First-principles data

r2SCAN run on SnPdSrSi2 (I4mm) finished: L* value = 76, a* = 1, b* (CIELAB color) = -4, chroma C* = 4